1. monoclinic ReCl5 (P2_1/c): r²SCAN+rVV10 formation enthalpy -0.86 eV atom⁻¹; vs observed: formation enthalpy = -89 kcal/mol, or -0.643 eV/atom (single crystal, 298 K)